DFT results

According to r²SCAN+rVV10, rhombohedral Y8PdGe3Te4 (#166) has a reflectance (λ = 450 nm) of 35 %, a reflectance (λ = 550 nm) of 36 %, a reflectance (λ = 633 nm) of 39 % and a reflectance (λ = 650 nm) of 39 %.
At the DFT (r2SCAN) level, orthorhombic SrPd3Si (#74) shows a reflectance (λ = 450 nm) of 53 %, a reflectance (λ = 550 nm) of 51 %, a reflectance (λ = 633 nm) of 51 % and a reflectance (λ = 650 nm) of 50 %.
According to DFT (r2SCAN), tetragonal YNi2Sn3 (#139) has a reflectance (λ = 450 nm) of 48 %, a reflectance (λ = 550 nm) of 49 %, a reflectance (λ = 633 nm) of 51 % and a reflectance (λ = 650 nm) of 50 %.
According to DFT (r2SCAN), tetragonal Zr3Au2Al (#123) has a reflectance (λ = 450 nm) of 44 %, a reflectance (λ = 550 nm) of 55 %, a reflectance (λ = 633 nm) of 60 % and a reflectance (λ = 650 nm) of 59 %.